InAl3P4 (P-43m), W on In's site, an ordered alloy; DFT (r2SCAN) (remark: this charge state isn't settled); d_min(W–P), q = 0 2.39 Å; off-center displacement of W (charge state 0) 0.00 Å